{"compound": "Hf0.5Zr0.5O2, tetragonal, S.G. P42/nmc", "system": "εxx = εyy = -1% referred to the polar phase's (111) plane, this phase's own lowest-energy orientation, one SQS realization, Hf16Zr16O64", "method": "r2SCAN+rVV10", "remark": "this method missed its lab check", "energy relative to the polar orthorhombic Pca2_1 film [meV per formula unit]": 49.9}